formula  symmetry  case  method  remark  result  experimental value
MgCdZnO3  Cmc21  -  SevenNet-l3i5 (machine-learned potential)  -  heat of formation -1.68 eV atom⁻¹  -
Na3Ba3Bi2P  P-6  -  DFT-PBEsol  -  aggregate compressional wave velocity VP 3.232 km s⁻¹; transverse elastic wave velocity in the polycrystal 1.925 km s⁻¹; Debye temperature derived from elastic moduli 198.3 K  -
SrGaAl2As  P3m1  Ge substituting for Ga, 1 in 6  DFT-PBEsol  -  DOS near EF (about ±0.4 eV) 0.259 states/eV per atom  -
CdZnSSe  P3m1  V(Se)^{0} defect (next to 3 Cd and 1 Zn), 32-site supercell, all Δμ = 0 relative to the elemental phases  DFT-PBE  -  E_form 2.02 eV  -
Ru2PAs  Pmn21  (100) surface, 6.4 Å film  DFT-PBE  doubtful: it includes the strain energy of another functional's geometry  γ_surf 1.49 J/m^2  -
BiSb3Te6  -  sheet  DFT (LDA)  -  calculated largest energy gap near the Fermi level 0.739 eV; calculated HOMO-LUMO energy gap ΔEHL 0.739 eV  -
In2GaTe3  P-3m1  neutral Te-on-In antisite, 24-atom cell, from the pure elements  SCAN  doubtful: it includes the strain energy of another functional's geometry  E_form 0.98 eV  -
Ge3Si  Pmn21  -  PBE+D3(BJ)  -  calculated HOMO-LUMO energy gap ΔEHL 0.148 eV  -
GaAl2N3  P3m1  Hg(Al) defect (site 3 of 4), 1 in every 16 substituted  DFT-PBEsol  doubtful  net spin magnetisation per cell 1 Bohr magnetons  -
In6As3SbP2(10-10) slab  P31m  19.3 Å thick  AM05  -  IP 4.72 eV  -
body-centered cubic W  -  -  LAK  -  DOS near EF (about ±0.4 eV) 0.395 states/eV per atom; modulus of rigidity (Hill average) 151.7 GPa; Young's modulus E in the Hill approximation 390.8 GPa; second-order elastic constant C11 538.0 GPa; second-order elastic constant C12 192.0 GPa; second-order elastic constant C44 138.9 GPa  shear modulus 150 GPa (soft), Young's modulus 390 GPa (fiber), C11 501 GPa (bcc, single crystal, 298 K), C12 198 GPa (bcc), C44 160.6 GPa (single crystal)
CdSnSb2  R3m  -  MACE-MPA-0 (machine-learned potential)  -  volume 36.0 Å³/atom  -